compound, system, theory, remark, ionisation energy (mean of both faces) [eV], electron affinity χ (two-surface average) [eV], calculated band-gap energy (counting any surface states) [eV]
a free-standing (112) film of 8 cation layers cut from tetragonal (P42/nmc) Hf0.5Zr0.5O2, "indexed on a 3.6 × 3.6 × 5.2 Å cell, Hf and Zr in alternate planes, with 3 HCl taken up on each face per 37 Å² cell", r2SCAN+rVV10, not checked against measurements; it may have no barrier to the lower form; sensitive to the arrangement of H; only metastable; the k-mesh can miss a band edge, 8.09, 4.41, 3.68
"substrate-free ZrO2 film 6 cation layers thick, cut parallel to the (001) plane of the tetragonal P42/nmc crystal", "indexed on a 3.6 × 3.6 × 5.2 Å cell, with 1 HCl taken up on each face per 26 Å² cell", one-shot HSE06 on r2SCAN+rVV10 orbitals and geometries, "not checked against measurements; the film left that phase as it relaxed, and what it became depends on the search; sensitive to the arrangement of H; the k-mesh can miss a band edge", 8.62, 3.67, 4.95
"m-HfO2 (111) slab in vacuum (P21/c, 5 cation layers)", with 4 H2O taken up on each face per 49 Å² cell, one-shot HSE06 on r2SCAN+rVV10 orbitals and geometries, not checked against measurements; sensitive to the arrangement of H; the k-mesh can miss a band edge, 7.05, 1.13, 5.91